## Mn3Fe2Pd2Ni3 (P4mm)
GGA-PBEsol results
average DOS within approximately ±0.4 eV of the Fermi level: 0.878 states/eV per atom
spin polarization near the Fermi level: -29.28 %
maximum local spin moment: 3.510 μ_B

## Zr8C4O3 (C2/m), B-on-C substitution (site 3 of 3), 1 out of 8
GGA-PBEsol results
average DOS within approximately ±0.4 eV of the Fermi level: 0.333 states/eV per atom